DFT results

[Cu(NH3)2]⁺ in aqueous solution, geometry: linear, multiplicity: 1; B3LYP-D4/C-PCM with 12 explicit outer waters; Cu–NH₃ distance (mean) 1.929 Å; number of solute–H···OH₂ hydrogen bonds to the outer waters 1; total number of HBs accepted from the outer solvating waters 0.00
[Cu(NH3)2(OH)(H2O)2]⁺ in aqueous solution, square pyramidal, doublet; B3LYP-D4/C-PCM with 12 explicit outer waters; Cu–NH₃ distance (mean) 2.028 Å; average Cu–OH bond length 1.961 Å; mean bond length ⟨Cu–O_w⟩ 2.237 Å; number of solute–H···OH₂ hydrogen bonds to the outer waters 8; total number of HBs accepted from the outer solvating waters 4